First-principles data

crystal & space group & case & theory & result \\
\hline
WNbTe₄ & - & two-dimensional crystal, +3% biaxial strain in its plane & BLYP & density of electronic states g(E) within roughly 0.2 eV on either side of the Fermi level 0.685 states/eV per atom \\
W$_4$MoCAs$_4$ & P3m1, no. 156 & ε$_{biax}$ = -2.25% in the (11$\bar{2}$0) plane, all other strains zero & PBE & density of electronic states g(E) within roughly 0.2 eV on either side of the Fermi level 0.437 states/eV per atom; E$_{strained}$ − E$_{unstrained}$ 27.51 meV/atom; mean in-plane stress σ$_∥$ (positive = tensile) -13.97 GPa \\